DFT results

Mn₆Li₅O₁₂ (P1)
functional: r²SCAN+U
ΔEf: -2.1 eV/atom

ZrTa5C6 (C2/m)
functional: r²SCAN, from the optical spectrum
Drude plasma frequency: 6.86 eV